{"formula": "bismuth scandate (BiScO3)", "sg": "R3c", "case": "bismuth-on-scandium antisite defect (BiSc)", "xc": "r2SCAN, against HSE06's band edges", "depth of the donor charge transition level from the CBM [eV]": 2.73, "acceptor transition level relative to the valence band maximum [eV]": 3.49, "deepest defect energy level (above the VBM or below the CBM, whichever is closer) [eV]": 1.56}